We ran LAK on r²SCAN geometries on an O atom (bonded to 1 In, 1 Ga and 2 Zn; to 1 In, 1 Ga and 1 Zn without the defect; 3.72 Å from the defect) at interstitial H (charge +1; as a hydroxyl; nearest metals Ga at 2.4 Å, Zn at 2.4 Å, Zn at 2.6 Å, Zn at 2.9 Å and Zn at 3.2 Å) in a-InGaZnO4 (cooling rate 270 K/ps) (remark: such values missed their lab check; a learned potential made the glass) and found that its ¹⁷O quadrupole coupling C_Q (eQV_zz/h) is -1.83 MHz.